Simulation summary

| Crystal | Space group | System | Functional | Remark | Result |
|---|---|---|---|---|---|
| cubic MnRuNiAl | F$\bar{4}$3m, No. 216 | - | AM05 | - | net magnetization 0.99 μ_B/atom |
| rhombohedral SnSiO$_3$ | R$\bar{3}$, No. 148 | - | LDA | - | calculated band gap E$_g$ 2.03 eV |
| Ti3CuAl2 | P4/mmm | - | EAM (force field) | - | lowest q = 0 optical phonon frequency ν$_{opt}$ (minus sign if imaginary) 75.09 cm^-1 |
| tetragonal Ta$_4$Rh$_4$Ga$_2$BiSb | I$\bar{4}$, No. 82 | - | B3LYP | without LO-TO splitting | highest-frequency Γ mode without LO–TO splitting 231 cm^-1 |
| Ca4PBr5 | C2/m | - | PBEsol | - | V/N 29.7 Å3/atom |
| TiSn2S3Se3 | P3m1 | on the lattice of ZrSn2S3Se3 | PBEsol+DMFT | - | largest lasting magnetic moment of any d shell in the paramagnetic regime 0.047 Bohr magnetons; largest instantaneous d-shell magnetic moment 1.420 Bohr magnetons |
| orthorhombic Y$_2$ScInN$_4$ | Cmmm, No. 65 | - | PBEsol | - | heat of formation -1.34 eV atom⁻¹ |
| triclinic CoSnCl$_4$F$_2$ | P$\bar{1}$, No. 2 | - | r2SCAN | - | longitudinal wave speed c$_L$ in a polycrystal 4.095 km s⁻¹; transverse sound velocity v$_t$ of the polycrystalline aggregate 2.445 km s⁻¹; Debye temperature from elastic constants 293.0 K |
| In6As2PSb3 | C2/m | - | PBEsol | - | density 6.953 g/cm³; average nearest-neighbor distance ⟨d$_{NN}$⟩ 2.823 Å; lattice parameter a 6.962 Å; b 12.05 Å; c lattice constant 7.405 Å; angle β between the conventional lattice vectors a and c 108.2 degrees |
| tetragonal CsRbCaH$_4$ | I4mm, No. 107 | +3% shear strain between [100] and [001] | PBEsol | - | total energy per atom referenced to zero strain 0.527 meV atom⁻¹; shearing stress (τ) 0.263 GPa |
| monoclinic Ba$_4$Sr$_2$Te$_5$S | Cm, No. 8 | - | TM | doubtful | conduction-band effective mass 0.38 m_0 |
| MgPt6Pd | Fm-3m | - | PBEsol | - | compression modulus 242 GPa |
| rhombohedral MgAl$_2$SiO$_6$ | R$\bar{3}$, No. 148 | - | MACE-MPA-0 (machine-learned potential) | - | compression modulus 199 GPa |
| monoclinic AlBiS$_2$ | P2/c, No. 13 | - | HSE06 | - | calculated band gap E$_g$ 0.00 eV |
| monoclinic BeCdSe$_2$ | Cm, No. 8 | - | PBEsol | - | transverse sound velocity v$_t$ of the polycrystalline aggregate 2.288 km s⁻¹; Debye temperature from elastic constants 272.6 K |
| monoclinic CsInCl$_2$ | C2/c, No. 15 | - | LDA | - | V/N 32.1 Å3/atom |